DFT results

Q: What does HSE06-D3(BJ)//r²SCAN+rVV10 give for the reaction O-H* + ZrCl4 → O-ZrCl3* + HCl (first ligand exchange) on OH-functionalized amorphous InGaZnO$_{4}$ (6.9 groups/nm²) (computational cell spanning 1.16 nm^2) (remark: not checked against measurements; one patch of a glass that a learned potential made)?
A: The reaction energy at the best site found, after byproduct desorption and relative to the separated reactants is -1.54 eV.

Task: estimate the rev-vdW-DF2//r²SCAN+rVV10 result for the ligand transfer O* + BBr3 → O-BBr2* + Br*, which hands Br to a top In atom (originally bonded to 5 O) on bare bixbyite-type In$_{2}$O$_{3}$(111) (in-plane supercell area: 1.78 nm2) (remark: not checked against measurements; includes a rearrangement of the surface; the ligand ends on another atom).
Answer: reaction energy relative to the separated reactants -1.60 eV

Q: What does rev-vdW-DF2//r²SCAN+rVV10 give for the reaction OH* + H2O2 → OOH* + H2O (surface group's replacement) on hydroxylated α-Al$_{2}$O$_{3}$(0001) surface bearing 15.3 bridging OH per nm² (computational cell spanning 1.37 nm^2) (remark: not checked against measurements; the product isn't quite the equation's)?
A: The reaction energy with reactants and products at infinite separation is 2.07 eV, the reaction energy from isolated reactants to adsorbed products (before desorption) is 1.08 eV and the desorption energy of the gaseous byproduct is 0.99 eV.

Task: estimate the RPBE//rev-vdW-DF2 result for the dissociation of adsorbed SiBr$_{2}$I$_{2}$ into adsorbed SiBr$_{2}$I and I on Mo/Si-terminated tetragonal MoSi$_{2}$(110) (remark: not checked against measurements).
Answer: reaction energy with each species adsorbed separately -0.72 eV

Q: What does rev-vdW-DF2//r²SCAN+rVV10 give for the reaction SiH2Cl* → SiHCl* + H* (decomposition of an adsorbed fragment; the group's H moves to a surface Ge atom that is two bonds from its site, and its Si atom bonds to a surface Ge atom that is two bonds from its site) at the two atoms of one dimer (Ge-SiH2Cl and Ge-Cl) on otherwise bare Ge(001)-(2×1) strained −3.0% in plane (2.41 nm² simulation cell) (remark: not checked against measurements; a state with two lone dangling bonds may have a lower, spin-polarized form)?
A: The reaction energy is 0.47 eV.

Q: What does optB88-vdW//rev-vdW-DF2 give for the reaction Ti(CH3CH(CH3)O)2* → TiO(CH3CH(CH3)O)* + CH3CHCH3* on N/Ti-terminated TiN(100) (remark: this method puts whole depositions too far uphill)?
A: The reaction energy with each species adsorbed separately is -0.32 eV.

Q: What does RPBE//r²SCAN+rVV10 give for the etch step HBr(g) → Br (on 2 La) + H (on 1 OH) (HBr splitting its H-Br bond, starting over La and O) on hydroxylated hexagonal La2O3(0001), with 10.0 OH per nm² (lateral cell size: 1.20 nm²) (remark: not checked against measurements; the surface has many forms, and lower ones may exist; the surface is metastable, as it has a lower form)?
A: The product energy relative to the separated reactants is -1.01 eV.

Task: estimate the optB88-vdW//rev-vdW-DF2 result for the reaction CH2CHCHCH* + O* → CH2CHCCH* + OH* on Ir(100) (remark: not checked against measurements).
Answer: reaction energy with each species adsorbed separately -0.29 eV

Q: What does r²SCAN+rVV10//rev-vdW-DF2 give for the reaction cyclo[C(CH2)CHCHCHCH]* → cyclo[C(CH)CHCHCHCH]* + H* on Si-terminated HfSi(210) (axes b < c < a) (remark: not checked against measurements)?
A: The reaction energy with each species adsorbed separately is 0.44 eV.

Q: What does rev-vdW-DF2 give for the reaction SiH2I2* → SiHI2* + H* on Si-terminated tetragonal WSi2(112) precovered with 12.9 O per nm² (1.24 nm² cell) (remark: not checked against measurements; the surface itself rearranges; it may split as it lands; may include a further rebuilding of the surface)?
A: The reaction energy with each species adsorbed separately is -0.26 eV.

Task: estimate the rev-vdW-DF2 result for *CH$_{3}$C(CH$_{2}$)NCHCHN → *CH$_{2}$C(CH$_{2}$)NCHCHN + *H on NiAl(100) (Al-terminated) (remark: not checked against measurements).
Answer: reaction energy with each species adsorbed separately -0.49 eV

Task: estimate the r²SCAN+rVV10 result for the reaction Si-C + HBr → Si-Br + H-C of one molecule with one Si-C bond in Si$_{32}$C$_{16}$O$_{48}$H$_{32}$ model of organosilicate glass (SiCOH) in which one bridge in four is CH$_{2}$ (for one representative 1.84 Å Si–C bond, attacked Si coordinated by 3 O and 1 C, leaving C by 2 H and 2 Si, at 110°, 110° and 110° to the breaking bond) (remark: this method missed its lab check on reaction energies; the glass is a bond-switching model).
Answer: E(product) − E(empty glass) − E(free molecule) 0.40 eV

Q: What does r²SCAN+rVV10//rev-vdW-DF2 give for Me-amd elimination, SiI$_{3}$N(C(CH$_{3}$)(NCH$_{3}$))(CH$_{3}$)* → Me-amd* + SiI$_{3}$*, on Ni/Si-terminated NiSi(010) (b < a < c axis convention) (Me-amd: N,N'-dimethylacetamidinate) (remark: not checked against measurements; a lower, chelated state may have been missed; an adsorbate has partly split)?
A: The reaction energy with each species adsorbed separately is -1.81 eV.

Q: What does rev-vdW-DF2 give for the reaction SiH$_{2}$I$_{2}$* → SiH$_{2}$I* + I* on Ni-terminated δ-Ni$_{2}$Si(100) (axes b < a < c) precovered with 2.9 PF$_{3}$ per nm² (periodic surface cell of 1.05 square nanometres) (remark: not checked against measurements; the layer rearranges into a higher form than its reference, and a lower one may exist; a pose with a barely broken bond is lower; an adsorbate has partly split; an adsorbed state may be short-lived; it may split as it lands)?
A: The reaction energy with each species adsorbed separately is -0.76 eV.

Q: What does optB88-vdW//rev-vdW-DF2 give for the bond-breaking step CH$_{3}$CH$_{2}$I* → CH$_{2}$CH$_{2}$I* + hydrogen adatom on rhodium (111) with a preadsorbed PF$_{3}$ density of 3.0 nm⁻² (periodic surface cell of 1.01 square nanometres) (remark: not checked against measurements; an adsorbed state may be short-lived)?
A: The reaction energy with each species adsorbed separately is 0.50 eV.

Q: What does rev-vdW-DF2 give for the reaction Al(N(CH3)2)(EtCp)* → Al(EtCp)* + N(CH3)2* on Al-terminated Ni2Al3(10-11) (remark: this method puts whole depositions too far uphill)?
A: The reaction energy with each species adsorbed separately is -0.05 eV.

Task: estimate the RPBE//rev-vdW-DF2 result for the reaction N2H4* → NH2NH* + H* on Mo(110) precovered with 4.5 N(CH3)2 per nm² (1.12 nm² cell) (remark: not checked against measurements; the layer rearranges into a higher form than its reference, and a lower one may exist).
Answer: reaction energy with each species adsorbed separately -1.16 eV

Q: What does r²SCAN+rVV10 give for the reaction AsH3(g) + CH3* → AsH2* + CH4(g) (exchange with a surface group; the molecule's H atom bonds to the surface group's C atom, and the rest of the molecule stays on the surface) at a surface Ga atom on otherwise bare GaAs(110) (neighbouring As site occupied by H, cell area 1.35 nm²) (remark: not checked against measurements)?
A: The energy of the separated products relative to the separated reactants is -0.91 eV and the reaction energy from separated reactants to adsorbed products, before desorption is -1.13 eV.

Task: estimate the HSE06-D3(BJ)//r²SCAN+rVV10 result for the reaction O-GaMe2* + MeNH2 → O-GaMe(NHMe)* + CH4 (co-reactant's ligand exchange; following O-H* + GaMe3 → O-GaMe2* + CH4; the grafted Ga is bonded to one O and one OH of the surface) on hydroxylated α-cristobalite SiO$_{2}$(101) (single silanols, 4.9 OH/nm²) (computational cell spanning 1.63 nm^2) (remark: not checked against measurements).
Answer: reaction energy with reactants and products at infinite separation -0.36 eV, reaction energy at the best site found, after byproduct desorption and relative to the separated reactants -0.76 eV, reaction energy from isolated reactants to adsorbed products (before desorption) -0.50 eV and desorption energy of the gaseous byproduct 0.14 eV

Q: What does optB88-vdW//rev-vdW-DF2 give for cyclo[CH$_{2}$CH$_{2}$CH$_{2}$CH$_{2}$CH$_{2}$CH$_{2}$CHCH]* → cyclo[CH$_{2}$CH$_{2}$CH$_{2}$CHCH$_{2}$CH$_{2}$CHCH]* + H* on Pt(111) (remark: not checked against measurements)?
A: The reaction energy with each species adsorbed separately is 0.13 eV.

Q: What does PBE0-D3(BJ) on r²SCAN+rVV10 geometries give for the reaction Si-O + HCl → Si-Cl + H-O of one molecule with one Si-O bond in amorphous Si$_{30}$B$_{8}$O$_{72}$ (borosilicate glass, 4 B : 15 Si) (minimum from a search over such bonds) (remark: the same calculation in r2SCAN+rVV10 missed its lab check on reaction energies; the glass is a bond-switching model)?
A: The E(product) − E(empty glass) − E(free molecule) is -0.36 eV.

Task: estimate the r²SCAN+rVV10//rev-vdW-DF2 result for the reaction cyclo[CH2CH2CH2CH2CH2CH]* → cyclo[CH2CH2CH2CH2CHCH]* + H* on Si-terminated Mo5Si3(110) (remark: not checked against measurements).
Answer: reaction energy with each species adsorbed separately -0.50 eV

Task: estimate the RPBE//rev-vdW-DF2 result for the reaction ZrCl4* + AlCl3* → AlCl4* + ZrCl3* on Al-terminated D023-ZrAl3(110) (remark: this method puts whole depositions too far uphill).
Answer: reaction energy with each species adsorbed separately 0.93 eV

Q: What does r²SCAN+rVV10 give for the ligand transfer F* + SiHCl(CH3)2 → Cl* + SiHF(CH3)2, which hands Cl to a top Ga atom (originally bonded to 5 F) on GaF$_{3}$(01$\bar{1}$2) at its fivefold site (in-plane supercell area: 2.01 nm2) (remark: not checked against measurements; the ligand ends on another atom)?
A: The ΔE (most strongly bound state found → separated products) is 1.45 eV.